First-principles data

crystal	symmetry	system	functional	remark	result	experiment
PtNa<sub>2</sub>O<sub>2</sub>	Immm, no. 71	+1% uniaxial deformation along [001]	DFT-PBEsol	-	ΔE vs. the undeformed cell 0.307 meV/atom; uniaxial tensile stress (negative in compression) 0.990 GPa	-
TaP	P-6m2, no. 187	-	DFT-PBEsol	-	cell volume per atom 15.5 A^3/atom	-
Cu<sub>2</sub>AgCo	Pmm2, no. 25	+1.6% uniaxial deformation along [001]	AM05	-	cell volume per atom 12.6 A^3/atom	-
Ru<sub>2</sub>CaSrO<sub>6</sub>	P4/mmm, no. 123	under 8 GPa	PBEsol+D3(BJ)-ATM	doubtful	magnetic moment 0.33 Bohr magnetons per atom	-
Cu<sub>8</sub>HfSrGe<sub>2</sub>	Cmmm, no. 65	-	PET-OMAD-S (machine-learned potential)	-	lowest optical-branch frequency at the BZ center (negative for an imaginary mode) 55.95 1/cm	-
CdCl<sub>2</sub>	R-3m, no. 166	+1% uniaxial deformation along [11-20]	PBE+D3(BJ)	-	ΔE vs. the undeformed cell 0.247 meV/atom; uniaxial tensile stress (negative in compression) 0.414 GPa	-
InAlN<sub>2</sub>	R-3m, no. 166	-	GW (G0W0 from PBEsol)	-	calculated minimum direct band gap 3.507 eV	Al0.5In0.5N (alloy, wurtzite, P63mc): optical gap 2.56 eV (film, sputtered on sapphire, degenerate n-type 10^20-10^21 cm-3, Burstein-Moss shifted)
Si<sub>2</sub>CGe	P3m1, no. 156	under 8 GPa	optB86b-vdW	-	calculated energy band gap 0.00 eV	-
HAsTe<sub>3</sub>	R-3, no. 148	under 0.5 GPa	PBE+D3(BJ)	-	unit-cell parameter a 7.145 Å; lattice constant c 15.21 Å; ρ 6.795 g cm⁻³; avg. NN distance r<sub>NN</sub> 2.374 Å; shortest As–X distance (X in the first shell) 2.871 Å; distance from As to its farthest first-shell neighbor 2.929 Å	-
FePtPdNi	Pmmm	-1.5% biaxial strain in the (010) plane	EAM (force field)	-	cell volume per atom 12.7 A^3/atom	-
NiAs-type MoN	P63/mmc	-	SevenNet-0 (machine-learned potential)	-	heat of formation -0.47 eV atom⁻¹	MoN (phase not stated): formation enthalpy -70 kJ/mol
Ga<sub>3</sub>Zr	I4/mmm, no. 139	-	SCAN	-	DOS near E<sub>F</sub> (about ±0.2 eV) 0.259 states/eV per atom; avg. Fermi velocity v<sub>F</sub> 7.957 10⁵ m/s	-
SnCdS2	P4/mmm	+3% uniaxial strain along [100]	PET-OMAD-S (machine-learned potential)	-	cell volume per atom 21.7 A^3/atom	-
WTiNS	P-6m2, no. 187	-	PET-OMat-S (machine-learned potential)	-	lowest optical-branch frequency at the BZ center (negative for an imaginary mode) 60.98 1/cm	-
NbRuSr<sub>2</sub>O<sub>6</sub>	I4/m, no. 87	-	PBEsol+D3(BJ)-ATM	-	magnetic moment 0.10 Bohr magnetons per atom	-
NbReS2Se2	P3m1	-	rev-vdW-DF2	-	ρ 7.057 g cm⁻³; avg. NN distance r<sub>NN</sub> 2.490 Å; unit-cell parameter a 3.345 Å; lattice constant c 24.34 Å; average of the 6 shortest interatomic distances from the Re site 2.497 Å	-
K2SbNbO6	Pm	-	DFT-r2SCAN	-	shortest Sb–X distance (X in the first shell) 1.977 Å; distance from Sb to its farthest first-shell neighbor 2.000 Å	-
Al2PAs	R3m	-1.5% uniaxial strain along [11-20]	SevenNet-l3i5+D3(BJ) (machine-learned potential)	-	cell volume per atom 21.2 A^3/atom	-
Ag2In2Sn	Cm	-	DFT-PBEsol	doubtful: the k-mesh, or the interpolation on it, may be too coarse	DOS near E<sub>F</sub> (about ±0.2 eV) 0.370 states/eV per atom	-
AlCdZn	P4mm, no. 99	-2% uniaxial deformation along [110]	DFT (LDA)	-	cell volume per atom 17.0 A^3/atom	-
SnSb<sub>2</sub>Te<sub>4</sub>	-	nanosheet	DFT-r2SCAN	-	directional harmonic mean hole mass ⟨1/m<sub>h</sub>*⟩⁻¹ 0.167 m_0	-
Pt3Se4Te2	-	sheet, +1% biaxial strain in its plane	DFT-PBEsol	doubtful	work function φ 4.84 eV	-
AlBa<sub>2</sub>SbO<sub>6</sub>	P4/mmm, no. 123	-	SevenNet-l3i5 (machine-learned potential)	-	incompressibility 137 GPa	-
Sn<sub>2</sub>CuAg	P-3m1, no. 164	-	LAK	doubtful: it includes the strain energy of another functional's geometry	heat of formation 0.23 eV atom⁻¹	-